r2SCAN meta-GGA predicts that CeNiCu (C2/m) (remark: the magnetic order is undecided) has a magnetic moment of 0.00 μB per atom.